DFT results

With DFT (PBEsol), we obtain for the barium monosilicide (001) surface (Cmcm) (film thickness 10.2 Å) a surface energy σ of 0.64 J/m2.

Calculations on the (0001) surface of hcp Fe (P63/mmc) (15.4 Å film) with DFT (r2SCAN) (remark: doubtful: it includes the strain energy of another functional's geometry) yield a surface energy σ of 3.16 J/m2. Measurements on Fe (δ, Im-3m) find a mean surface energy of 1.91 J/m² (at melting point, in argon, zero creep).